Relaxed structures from a DFT study of these cases:
- an N dangling bond (backed by two Si) with added F near the interface of Si3N4 on the polar faces of Al0.25Ga0.75N
- an N dangling bond (backed by two Si) near the interface of Si3N4 on the polar faces of Al0.25Ga0.75N

They can include metastable forms and reference structures, such as a clean host or a free molecule. Learned potentials proposed many of the starting structures, and made any amorphous part.

A periodic cell (Al20FGa55H20N146Si50, charge -2), relaxed in r2SCAN:
292
Lattice="11.4786 0 0 -0.4415 11.4701 0 -0.3003 -0.2072 23.7841" pbc="T T T"
H 7.261 10.329 0.013
N 10.189 1.196 0.49
N 0.035 6.622 0.533
N 9.171 4.405 0.692
N 6.982 1.984 0.797
N 3.823 2.709 0.844
N 0.743 3.522 0.835
N 6.062 5.028 0.803
N 2.117 8.897 0.824
N 10.553 9.677 0.807
N 4.298 11.079 0.773
N 1.628 0.413 0.95
N 8.29 7.365 0.908
N 5.232 8.042 0.903
N 3.092 5.805 0.952
N 7.459 10.423 1
Ga 8.742 2.494 1.229
Al 0.397 1.679 1.344
Ga 10.132 7.848 1.304
Al 9.242 10.968 1.299
Ga 6.527 0.277 1.411
Ga 3.354 0.889 1.427
Ga 5.675 3.186 1.399
Ga 2.567 4.093 1.444
Ga 10.946 4.872 1.388
Ga 7.825 5.565 1.436
Ga 1.776 7.048 1.355
Al 0.829 10.183 1.395
Al 4.75 6.273 1.454
Ga 6.979 8.633 1.523
Ga 3.892 9.332 1.479
N 8.786 2.514 3.246
N 9.223 10.935 3.219
N 0.355 1.755 3.263
N 10.962 4.846 3.304
N 10.096 7.841 3.272
N 0.856 10.072 3.308
N 6.521 0.204 3.361
N 3.486 0.952 3.376
N 5.655 3.32 3.358
N 2.571 4.056 3.395
N 7.819 5.548 3.362
N 4.817 6.334 3.371
N 1.73 7.115 3.358
N 6.941 8.613 3.434
N 3.89 9.321 3.407
Ga 1.679 0.442 3.903
Ga 10.093 1.24 3.927
Ga 6.994 2.012 3.917
Ga 9.198 4.286 3.936
Al 3.035 5.83 3.91
Ga 10.541 9.647 3.911
Ga 3.895 2.752 3.978
Ga 0.801 3.518 3.953
Al 6.081 5.058 3.962
Ga -0.038 6.611 3.974
Ga 8.327 7.344 3.958
Al 5.211 8.082 4.003
Al 2.132 8.856 3.982
Ga 7.451 10.434 3.953
Ga 4.34 11.143 4.023
N 6.103 5.046 5.844
N 2.997 5.846 5.834
N 1.693 0.459 5.876
N 10.097 1.226 5.876
N 6.985 1.958 5.886
N 3.892 2.75 5.917
N 0.776 3.545 5.904
N 9.253 4.303 5.884
N -0.03 6.563 5.923
N 8.334 7.366 5.892
N 5.189 8.135 5.879
N 2.165 8.856 5.882
N 10.535 9.655 5.859
N 7.422 10.458 5.903
N 4.368 11.13 5.972
Al 6.547 0.214 6.519
Ga 0.385 1.738 6.542
Ga 8.761 2.499 6.494
Ga 5.668 3.261 6.519
Ga 2.57 4.054 6.513
Al 10.986 4.805 6.503
Ga 7.872 5.562 6.479
Ga 4.772 6.324 6.507
Al 1.723 7.099 6.478
Ga 10.113 7.879 6.514
Ga 6.975 8.648 6.493
Al 3.892 9.369 6.517
Ga 0.829 10.145 6.539
Ga 9.21 10.915 6.531
Ga 3.453 0.964 6.554
N 6.539 0.217 8.416
N 8.76 2.502 8.425
N 11.005 4.797 8.389
N 7.828 5.562 8.407
N 1.737 7.103 8.361
N 10.111 7.92 8.445
N 6.945 8.634 8.43
N 3.925 9.335 8.402
N 3.427 1.004 8.511
N 0.422 1.701 8.503
N 5.633 3.289 8.468
N 2.62 4.011 8.467
N 4.83 6.323 8.459
N 0.847 10.191 8.505
N 9.214 10.914 8.476
Ga 9.209 4.317 8.995
Al 6.109 5.037 9.036
Ga -0.032 6.615 9.004
Ga 8.321 7.371 8.996
Al 5.226 8.096 9.026
Ga 10.091 1.236 9.094
Ga 6.982 2.002 9.074
Al 3.905 2.76 9.097
Ga 0.851 3.517 9.119
Ga 3.026 5.82 9.087
Ga 2.157 8.863 9.112
Ga 7.431 10.415 9.086
Ga 4.316 11.138 9.067
Al 1.72 0.454 9.155
Ga 10.56 9.697 9.195
N 9.213 4.321 10.895
N 6.129 5.006 10.918
N -0.001 6.667 10.908
N 8.355 7.401 10.89
N 5.218 8.094 10.906
N 10.073 1.299 11.023
N 7.039 1.988 11.027
N 3.916 2.767 10.988
N 2.974 5.849 11.027
N 7.434 10.422 11.039
N 4.274 11.056 11.001
N 1.688 0.451 11.06
N 0.839 3.49 11.102
N 2.189 8.818 11.071
N 10.56 9.762 11.203
Al 8.79 2.592 11.541
Ga 10.99 4.879 11.486
Ga 7.878 5.626 11.542
Ga 6.473 0.184 11.598
Al 0.356 1.705 11.636
Ga 5.682 3.236 11.63
Ga 4.795 6.278 11.561
Ga 10.107 7.9 11.609
Ga 6.997 8.601 11.565
Al 3.938 9.276 11.607
Ga 3.468 0.972 11.707
Al 1.676 7.08 11.673
Ga 2.619 4.061 11.786
Ga 9.132 11.042 11.781
Ga 0.946 10.126 11.877
H 0.246 1.457 13.201
H 3.622 1.102 13.27
N 8.915 2.967 13.314
N 6.124 0.065 13.431
N 10.857 5.227 13.356
N 8.089 5.779 13.406
N 6.994 8.29 13.443
N 5.021 6.132 13.454
N 1.412 7.174 13.533
N 10.006 7.817 13.495
N 4.066 8.721 13.546
N 3.002 4.281 13.643
N 5.616 3.164 13.72
N 9.046 0.023 13.779
H 0.011 4.541 13.819
N 1.567 9.856 13.816
H 6.595 3.421 13.913
Si 9.194 4.599 13.902
H 4.27 9.651 13.949
Si 8.405 7.386 14.001
Si 5.502 7.643 14.041
Si -0.197 6.827 14.117
Si 4.591 4.671 14.218
H 0.481 2.668 14.268
Si 2.383 8.366 14.314
H 9.347 11.019 14.35
Si 5.673 1.39 14.488
Si 6.999 11.226 14.492
Si 8.877 1.809 14.557
N 0.587 3.429 14.942
Si 2.189 3.916 15.101
Si 0.883 10.626 15.118
N 7.309 1.419 15.164
N 1.539 0.82 15.395
N 9.354 4.549 15.488
N 10.658 10.689 15.527
N 10.144 1.892 15.716
N 3.401 2.752 15.699
N 5.692 7.691 15.749
N 8.467 7.846 15.703
N 4.694 0.493 15.773
N 6.618 10.204 15.787
N -0.323 6.816 15.87
Si 10.578 3.583 15.961
N 4.741 4.844 15.951
N 2.821 8.079 15.996
Si 3.043 1.195 16.139
Si -0.103 0.853 16.153
N 1.991 5.286 16.213
Si 7.058 8.603 16.287
Si 9.799 7.494 16.735
Si 4.378 7.954 16.75
N 1.253 10.014 16.748
Si 4.555 3.356 16.849
Si 5.292 10.886 16.785
H 6.499 2.164 17.008
Si 3.459 5.404 17.047
Si 0.514 5.707 17.003
Si -0.411 10.191 17.137
N -0.293 4.173 17.445
Si 2.497 9.179 17.443
N 4.243 9.605 17.383
F 8.767 3.421 17.482
N 5.705 2.389 17.615
N 2.616 1.347 17.792
H 6.789 5.994 17.764
N 10.27 8.888 17.768
N -0.168 0.308 17.875
N 4.07 6.715 17.946
N 9.375 6.392 17.963
N 7.074 8.789 18.003
N 6.871 0.138 18.054
N 3.49 4.01 18.054
H 2.007 0.629 18.157
N 0.587 6.732 18.448
H 8.812 1.959 18.619
Si 9.872 3.811 18.72
Si 7.916 5.972 18.711
Si 7.39 10.368 18.746
Si 2.66 2.733 18.79
Si 5.934 1.302 19.035
N 9.613 2.123 19.228
Si 10.548 6.434 19.224
N 2.114 8.839 19.181
Si 10.384 0.643 19.346
N 8.997 10.626 19.396
N 8.377 4.549 19.503
Si 10.122 9.243 19.473
Si 6.484 8.151 19.56
Si 4.248 6.297 19.683
N 4.991 -0.049 19.828
N 1.299 2.976 19.842
Si 1.586 7.249 19.779
N 10.879 4.892 19.877
N 3.801 2.313 19.987
N 5.392 4.935 20.079
N 2.559 5.865 20.12
N 7.47 6.921 20.126
N 4.876 7.955 20.117
N 9.916 7.73 20.179
N 6.635 9.772 20.179
N 6.375 2.503 20.28
N 2.153 0.302 20.371
Si 7.077 4.077 20.394
Si 1.029 4.601 20.416
N -0.014 9.857 20.431
Si 1.725 10.046 20.423
Si 3.776 0.753 20.648
Si 4.861 3.394 20.628
Si 4.784 9.743 20.658
Si 1.137 1.566 20.932
H -0.387 10.64 20.984
N 11.031 0.86 21.091
Si 8.688 7.383 21.314
N 0.708 7.364 21.436
H 0.16 8.223 21.383
N 3.141 9.866 21.539
Si 7.27 10.094 21.772
N 8.367 0.281 22.024
N 7.293 4.326 22.134
N 0.748 4.812 22.157
N 9.529 6.029 22.232
N 8.226 8.76 22.195
N 4.065 0.942 22.338
H 7.552 0.851 22.271
N 4.474 3.653 22.296
N 5.536 10.148 22.274
Si 9.811 1.249 22.367
N 1.662 2.284 22.42
N 10.088 3.024 22.4
H 5.412 6.152 22.45
Si -0.176 6.229 22.474
Si 8.938 4.407 22.689
Si 5.719 4.759 22.833
Si 4.046 10.824 22.8
Si 3.405 2.409 22.902
Si 0.353 3.343 22.887
H 1.891 8.666 23.586
H 10.186 9.446 23.566
H 7.937 7.315 23.679
H 4.958 7.886 23.666

A periodic cell (Al20FGa55H20N146Si50, charge -1, net moment 1 μB), relaxed in r2SCAN:
292
Lattice="11.4786 0 0 -0.4415 11.4701 0 -0.3003 -0.2072 23.7841" pbc="T T T"
H 7.258 10.326 0.017
N 10.185 1.197 0.484
N 0.032 6.625 0.534
N 9.166 4.408 0.692
N 6.978 1.984 0.796
N 3.816 2.71 0.844
N 0.738 3.525 0.832
N 6.062 5.029 0.799
N 2.114 8.898 0.831
N 10.55 9.678 0.813
N 4.293 11.081 0.777
N 8.288 7.367 0.914
N 5.23 8.043 0.909
N 1.624 0.415 0.951
N 3.088 5.806 0.953
N 7.456 10.424 1.003
Ga 8.736 2.497 1.233
Al 0.393 1.68 1.346
Ga 10.129 7.851 1.313
Al 9.239 10.968 1.304
Ga 6.524 0.278 1.416
Ga 3.349 0.891 1.433
Ga 5.671 3.187 1.401
Ga 2.562 4.095 1.449
Ga 10.941 4.873 1.393
Ga 7.821 5.567 1.442
Ga 1.774 7.049 1.361
Al 0.827 10.185 1.401
Al 4.747 6.273 1.456
Ga 6.976 8.633 1.53
Ga 3.889 9.333 1.486
N 9.22 10.937 3.225
N 0.35 1.757 3.266
N 8.783 2.515 3.25
N 10.958 4.846 3.308
N 10.094 7.841 3.28
N 0.852 10.074 3.315
N 6.519 0.205 3.367
N 3.483 0.953 3.381
N 5.652 3.32 3.361
N 2.567 4.057 3.4
N 7.816 5.548 3.368
N 4.814 6.333 3.375
N 1.726 7.115 3.365
N 6.939 8.614 3.442
N 3.888 9.321 3.413
Ga 1.675 0.444 3.907
Ga 10.09 1.242 3.932
Ga 6.991 2.013 3.921
Ga 9.195 4.287 3.942
Al 3.032 5.83 3.914
Ga 10.538 9.648 3.917
Ga 3.892 2.753 3.981
Ga 0.797 3.519 3.958
Al 6.078 5.057 3.968
Ga -0.041 6.61 3.981
Ga 8.324 7.344 3.965
Al 5.208 8.082 4.007
Al 2.129 8.857 3.987
Ga 7.449 10.435 3.958
Ga 4.337 11.144 4.026
N 2.994 5.846 5.84
N 1.689 0.46 5.883
N 10.094 1.227 5.885
N 6.984 1.958 5.894
N 3.89 2.751 5.923
N 0.772 3.545 5.914
N 9.25 4.302 5.894
N 6.102 5.045 5.852
N -0.034 6.561 5.933
N 8.332 7.363 5.902
N 5.187 8.134 5.886
N 2.161 8.855 5.889
N 10.532 9.654 5.869
N 7.42 10.458 5.911
N 4.366 11.13 5.978
Al 6.545 0.214 6.523
Ga 0.381 1.738 6.548
Ga 8.758 2.5 6.501
Ga 5.666 3.259 6.522
Ga 2.567 4.053 6.514
Al 10.981 4.804 6.513
Ga 7.87 5.56 6.487
Ga 4.77 6.324 6.508
Al 1.72 7.098 6.482
Ga 10.11 7.877 6.519
Ga 6.973 8.647 6.495
Al 3.89 9.369 6.519
Ga 0.827 10.146 6.541
Ga 9.208 10.917 6.535
Ga 3.45 0.964 6.555
N 6.538 0.217 8.425
N 8.758 2.503 8.441
N 10.998 4.794 8.407
N 7.827 5.558 8.422
N 1.733 7.101 8.369
N 6.945 8.632 8.437
N 3.924 9.333 8.407
N 3.423 1.002 8.516
N 0.418 1.701 8.517
N 5.631 3.286 8.477
N 2.617 4.01 8.473
N 4.829 6.321 8.465
N 10.108 7.918 8.457
N 0.846 10.191 8.511
N 9.213 10.917 8.487
Ga 9.202 4.313 9.012
Al 6.104 5.035 9.037
Ga -0.034 6.613 9.009
Ga 8.318 7.368 9
Al 5.224 8.095 9.025
Ga 10.088 1.238 9.104
Ga 6.98 2 9.08
Al 3.902 2.757 9.095
Ga 0.851 3.516 9.12
Ga 3.025 5.819 9.085
Ga 2.156 8.862 9.109
Ga 7.428 10.413 9.083
Ga 4.312 11.137 9.065
Al 1.718 0.453 9.159
Ga 10.56 9.696 9.19
N 9.205 4.316 10.931
N 6.124 5.002 10.924
N -0.004 6.66 10.925
N 8.352 7.395 10.902
N 5.218 8.093 10.91
N 10.069 1.304 11.046
N 7.039 1.984 11.043
N 3.911 2.763 10.989
N 2.974 5.849 11.029
N 7.435 10.419 11.042
N 4.272 11.055 11.003
N 1.687 0.452 11.072
N 0.838 3.493 11.115
N 2.187 8.816 11.073
N 10.561 9.757 11.206
Ga 10.993 4.875 11.478
Ga 7.857 5.631 11.543
Ga 6.47 0.176 11.596
Al 0.359 1.706 11.641
Al 8.779 2.585 11.562
Ga 5.674 3.23 11.625
Ga 4.792 6.279 11.56
Ga 10.104 7.9 11.605
Ga 6.993 8.601 11.564
Al 3.936 9.274 11.605
Ga 3.471 0.969 11.709
Al 1.68 7.08 11.672
Ga 2.627 4.061 11.782
Ga 9.136 11.031 11.761
Ga 0.948 10.123 11.874
H 0.236 1.485 13.212
H 3.65 1.106 13.275
N 6.12 0.043 13.431
N 8.898 2.961 13.37
N 10.852 5.217 13.386
N 8.078 5.771 13.431
N 6.996 8.293 13.447
N 5.038 6.129 13.452
N 1.414 7.17 13.536
N 10.002 7.806 13.496
N 4.068 8.715 13.549
N 3.022 4.284 13.638
N 5.621 3.149 13.719
N 9.047 0.002 13.791
H 0.026 4.534 13.824
Si 9.195 4.593 13.839
N 1.57 9.848 13.814
H 6.604 3.392 13.899
H 4.27 9.648 13.948
Si 8.402 7.399 14.008
Si 5.502 7.643 14.045
Si -0.188 6.846 14.121
Si 4.612 4.668 14.214
H 0.525 2.656 14.257
Si 2.39 8.364 14.317
H 9.352 10.985 14.352
Si 5.664 1.371 14.482
Si 8.884 1.73 14.549
Si 6.986 11.193 14.492
N 0.625 3.422 14.93
Si 2.229 3.925 15.099
Si 0.889 10.621 15.114
N 7.313 1.395 15.159
N 1.54 0.818 15.388
N 9.536 4.67 15.463
N 10.659 10.684 15.519
N 10.157 1.906 15.704
N 3.412 2.746 15.696
N 8.468 7.839 15.71
N 4.693 0.485 15.774
N 5.689 7.683 15.752
N 6.614 10.19 15.796
N 4.761 4.834 15.949
N -0.323 6.81 15.872
Si 10.698 3.541 15.986
N 2.818 8.079 16
Si 3.044 1.192 16.139
Si -0.095 0.839 16.15
N 2.016 5.297 16.204
Si 7.053 8.591 16.3
Si 9.801 7.505 16.746
N 1.253 10.012 16.745
Si 4.566 3.347 16.849
Si 4.376 7.953 16.754
Si 5.289 10.879 16.794
H 6.488 2.124 16.996
Si 3.484 5.402 17.047
Si 0.554 5.731 17.009
Si -0.408 10.189 17.135
F 8.839 3.552 17.297
N -0.231 4.182 17.448
Si 2.496 9.18 17.449
N 4.24 9.602 17.389
N 5.714 2.38 17.614
H 6.79 6.023 17.744
N 2.611 1.353 17.786
N 10.27 8.891 17.77
N -0.17 0.307 17.862
N 4.078 6.713 17.949
N 3.499 4.007 18.047
N 9.382 6.384 17.958
N 7.073 8.779 18.011
N 6.864 0.133 18.053
H 2.022 0.626 18.168
H 8.831 1.975 18.431
N 0.592 6.742 18.45
Si 9.887 3.849 18.693
Si 7.908 5.978 18.7
Si 7.382 10.364 18.749
Si 2.663 2.737 18.789
Si 5.929 1.294 19.042
N 9.6 2.145 19.079
Si 10.55 6.449 19.226
N 2.108 8.846 19.184
Si 10.363 0.666 19.316
N 8.345 4.511 19.422
N 8.989 10.64 19.379
Si 10.114 9.258 19.479
Si 6.481 8.144 19.571
Si 4.249 6.291 19.688
N 4.981 -0.052 19.827
N 1.296 2.988 19.828
Si 1.59 7.257 19.79
N 10.866 4.897 19.865
N 3.797 2.311 19.985
N 5.391 4.926 20.07
N 2.555 5.864 20.118
N 7.472 6.908 20.123
N 4.873 7.948 20.125
N 9.906 7.74 20.172
N 6.631 9.767 20.181
N 6.371 2.494 20.282
N 2.141 0.309 20.366
Si 7.075 4.066 20.378
Si 1.026 4.608 20.414
N -0.026 9.869 20.436
Si 1.716 10.054 20.428
Si 4.859 3.388 20.632
Si 3.767 0.751 20.651
Si 4.775 9.742 20.663
Si 1.124 1.58 20.917
N 10.999 0.901 21.044
H -0.397 10.666 20.97
Si 8.686 7.383 21.319
N 0.699 7.366 21.429
H 0.153 8.226 21.38
N 3.132 9.872 21.539
Si 7.26 10.096 21.776
N 8.358 0.285 22.017
N 7.297 4.33 22.115
N 0.737 4.814 22.149
N 9.527 6.03 22.226
N 8.219 8.761 22.19
H 7.544 0.85 22.285
N 4.055 0.943 22.338
N 4.47 3.653 22.295
N 5.526 10.149 22.274
Si 9.798 1.255 22.367
N 1.649 2.286 22.41
N 10.079 3.029 22.395
H 5.414 6.151 22.441
Si -0.18 6.233 22.482
Si 8.933 4.409 22.693
Si 5.72 4.759 22.83
Si 4.039 10.828 22.806
Si 3.397 2.41 22.904
Si 0.346 3.346 22.886
H 1.889 8.67 23.593
H 10.188 9.447 23.572
H 7.934 7.314 23.685
H 4.957 7.888 23.672

A periodic cell (Al20FGa55H20N146Si50), relaxed in r2SCAN:
292
Lattice="11.4786 0 0 -0.4415 11.4701 0 -0.3003 -0.2072 23.7841" pbc="T T T"
H 7.274 10.331 0.017
N 10.199 1.202 0.482
N 0.044 6.633 0.545
N 9.179 4.408 0.682
N 6.995 1.984 0.795
N 3.838 2.716 0.829
N 0.752 3.523 0.846
N 6.097 5.031 0.768
N 2.127 8.9 0.84
N 10.565 9.684 0.82
N 4.309 11.079 0.774
N 8.307 7.374 0.917
N 5.246 8.045 0.906
N 1.639 0.419 0.957
N 3.104 5.807 0.957
N 7.47 10.426 1.003
Ga 8.747 2.5 1.237
Ga 10.142 7.859 1.325
Al 9.25 10.972 1.308
Ga 6.536 0.279 1.417
Ga 3.367 0.897 1.426
Al 0.406 1.682 1.354
Ga 5.689 3.194 1.39
Ga 2.583 4.094 1.449
Ga 10.954 4.875 1.397
Ga 7.841 5.574 1.44
Al 4.771 6.271 1.443
Ga 1.792 7.051 1.369
Al 0.842 10.189 1.41
Ga 6.989 8.636 1.534
Ga 3.905 9.334 1.489
N 9.228 10.94 3.23
N 0.359 1.758 3.275
N 8.793 2.519 3.254
N 10.967 4.85 3.313
N 10.104 7.846 3.291
N 0.862 10.078 3.325
N 6.528 0.208 3.371
N 3.494 0.957 3.382
N 5.663 3.325 3.357
N 2.579 4.057 3.404
N 7.829 5.551 3.367
N 4.829 6.334 3.37
N 1.737 7.116 3.372
N 6.949 8.617 3.447
N 3.898 9.324 3.42
Ga 1.687 0.448 3.91
Ga 10.098 1.244 3.938
Ga 6.999 2.017 3.92
Ga 9.204 4.29 3.946
Al 3.045 5.832 3.912
Ga 10.546 9.652 3.924
Ga 3.905 2.755 3.982
Ga 0.806 3.522 3.959
Al 6.09 5.061 3.967
Ga -0.031 6.613 3.986
Ga 8.333 7.347 3.97
Al 5.219 8.083 4.008
Al 2.139 8.859 3.992
Ga 7.457 10.437 3.962
Ga 4.346 11.147 4.029
N 3 5.848 5.845
N 1.696 0.464 5.895
N 10.097 1.229 5.895
N 6.989 1.961 5.899
N 3.896 2.751 5.933
N 0.776 3.549 5.92
N 9.254 4.305 5.901
N 6.108 5.048 5.856
N -0.03 6.563 5.942
N 8.335 7.366 5.911
N 5.192 8.136 5.892
N 2.166 8.857 5.898
N 10.534 9.657 5.88
N 7.423 10.46 5.919
N 4.37 11.134 5.989
Al 6.551 0.218 6.525
Ga 0.383 1.743 6.548
Ga 8.762 2.504 6.505
Ga 5.673 3.264 6.521
Ga 2.57 4.057 6.513
Al 10.983 4.807 6.517
Ga 7.875 5.563 6.491
Ga 4.775 6.325 6.509
Al 1.722 7.099 6.485
Ga 10.113 7.878 6.526
Ga 6.977 8.65 6.502
Al 3.894 9.369 6.52
Ga 0.829 10.146 6.541
Ga 9.208 10.919 6.542
Ga 3.455 0.965 6.56
N 6.538 0.222 8.435
N 10.995 4.796 8.417
N 7.827 5.56 8.43
N 1.729 7.103 8.378
N 3.922 9.335 8.418
N 3.423 1 8.547
N 0.413 1.706 8.526
N 8.758 2.508 8.451
N 5.633 3.29 8.483
N 2.613 4.012 8.482
N 4.828 6.322 8.471
N 10.107 7.917 8.47
N 6.943 8.636 8.45
N 0.839 10.191 8.52
N 9.206 10.918 8.5
Ga 9.2 4.318 9.023
Al 6.106 5.039 9.042
Ga -0.038 6.611 9.02
Ga 8.315 7.368 9.008
Al 5.224 8.093 9.03
Al 1.698 0.451 9.143
Ga 10.082 1.24 9.108
Ga 6.982 2.007 9.086
Al 3.906 2.772 9.082
Ga 0.844 3.522 9.126
Ga 3.023 5.823 9.084
Ga 2.151 8.863 9.111
Ga 7.422 10.416 9.099
Ga 4.328 11.129 9.056
Ga 10.551 9.696 9.195
N 9.198 4.321 10.949
N 6.12 5.004 10.934
N -0.014 6.652 10.943
N 8.342 7.394 10.915
N 5.207 8.094 10.915
N 3.914 2.765 11.001
N 2.967 5.847 11.033
N 4.279 11.052 11.034
N 1.672 0.451 11.091
N 10.066 1.301 11.053
N 7.044 1.995 11.051
N 0.825 3.498 11.132
N 2.178 8.817 11.08
N 7.409 10.43 11.07
N 10.548 9.764 11.219
Ga 3.464 0.966 11.5
Ga 10.975 4.878 11.508
Ga 6.477 0.208 11.644
Al 8.785 2.585 11.573
Ga 7.85 5.633 11.564
Ga 4.785 6.279 11.561
Ga 10.094 7.902 11.607
Ga 6.981 8.602 11.574
Al 3.924 9.258 11.62
Al 0.339 1.718 11.654
Ga 5.691 3.24 11.651
Al 1.672 7.078 11.674
Ga 2.608 4.073 11.785
Ga 9.114 11.038 11.78
Ga 0.928 10.103 11.889
H 0.23 1.494 13.231
H 3.696 1.197 13.347
N 8.956 2.945 13.381
N 10.826 5.208 13.449
N 6.982 8.262 13.444
N 6.063 0.229 13.483
N 8.076 5.759 13.466
N 5.021 6.119 13.452
N 1.404 7.166 13.538
N 9.994 7.806 13.496
N 3.018 4.262 13.636
N 4.061 8.709 13.558
N 5.524 3.1 13.706
N 8.965 0.042 13.788
H 0.031 4.538 13.847
N 1.564 9.848 13.819
Si 9.184 4.58 13.857
H 6.502 3.128 14.013
Si 8.395 7.403 14.013
Si 5.495 7.625 14.05
H 4.261 9.625 13.991
Si -0.197 6.857 14.129
Si 4.618 4.654 14.209
Si 4.95 1.311 14.28
H 0.52 2.646 14.29
Si 2.383 8.354 14.325
H 9.209 10.961 14.355
Si 7.316 -0.113 14.581
Si 8.991 1.731 14.572
N 0.641 3.427 14.946
Si 2.256 3.907 15.102
Si 0.872 10.606 15.122
N 7.518 1.42 15.344
N 1.503 0.808 15.406
N 9.445 4.548 15.537
N 10.642 10.662 15.545
N 3.436 2.654 15.648
N 8.462 7.867 15.707
N 6.502 10.185 15.737
N 4.518 0.339 15.752
N 10.2 1.919 15.785
N 5.682 7.655 15.756
N 4.735 4.78 15.937
N -0.331 6.83 15.875
Si 10.773 3.512 16.018
N 2.805 8.057 16.003
Si -0.095 0.805 16.185
Si 2.971 1.151 16.225
F 8.28 3.995 16.234
N 1.997 5.269 16.212
H 7.221 1.72 16.272
Si 7.026 8.611 16.276
Si 9.798 7.548 16.746
Si 4.365 7.918 16.759
N 1.263 10.009 16.751
Si 5.22 10.844 16.792
Si 4.6 3.27 16.86
Si 3.487 5.358 17.042
Si 0.556 5.782 17.008
Si -0.39 10.176 17.157
N 4.23 9.55 17.421
N -0.31 4.207 17.488
Si 2.495 9.158 17.462
N 5.628 2.244 17.567
H 6.825 6.026 17.687
N 2.511 1.375 17.834
N 10.28 8.897 17.797
N -0.151 0.292 17.885
N 9.425 6.412 17.948
N 4.067 6.677 17.942
N 6.863 0.063 18.009
N 3.468 3.975 18.013
N 7.088 8.757 17.991
H 1.875 0.684 18.206
N 0.63 6.758 18.45
H 8.743 2.16 18.558
Si 7.948 5.965 18.633
Si 7.378 10.335 18.733
Si 2.656 2.754 18.822
Si 5.945 1.287 18.917
Si 10.094 3.888 18.907
N 9.669 2.207 18.975
N 8.383 4.418 19.217
Si 10.582 6.517 19.223
N 2.109 8.847 19.199
Si 10.357 0.675 19.3
N 8.979 10.66 19.375
Si 10.114 9.288 19.505
Si 6.503 8.107 19.56
Si 4.283 6.268 19.674
N 4.982 -0.052 19.795
N 1.261 3.028 19.834
Si 1.621 7.266 19.811
N 10.941 4.991 19.939
N 5.429 4.898 20.012
N 3.741 2.343 20.056
N 2.574 5.853 20.14
N 7.512 6.853 20.086
N 4.896 7.914 20.116
N 6.4 2.467 20.207
N 9.915 7.765 20.183
N 6.643 9.736 20.17
Si 7.122 4.028 20.287
N 2.145 0.315 20.384
Si 1.725 10.065 20.443
Si 1.125 4.654 20.481
N -0.022 9.883 20.457
Si 3.785 0.756 20.641
Si 4.906 3.361 20.603
Si 4.787 9.75 20.64
Si 1.133 1.594 20.922
N 10.99 0.926 21.013
H -0.384 10.695 20.973
Si 8.696 7.364 21.316
N 0.717 7.37 21.43
H 0.176 8.234 21.382
N 3.145 9.866 21.534
Si 7.264 10.081 21.767
N 8.373 0.274 22.016
N 7.356 4.311 22.034
N 0.777 4.83 22.197
N 9.55 6.026 22.223
N 8.209 8.735 22.18
H 7.56 0.827 22.311
N 4.081 0.936 22.331
N 4.536 3.642 22.274
N 5.538 10.146 22.258
Si 9.809 1.252 22.375
N 1.669 2.295 22.409
N 10.112 3.032 22.384
H 5.49 6.142 22.395
Si -0.161 6.243 22.503
Si 8.963 4.402 22.685
Si 5.779 4.749 22.792
Si 4.056 10.823 22.801
Si 3.436 2.414 22.884
Si 0.374 3.348 22.903
H 1.903 8.674 23.601
H 10.211 9.452 23.579
H 7.952 7.33 23.689
H 4.975 7.899 23.669
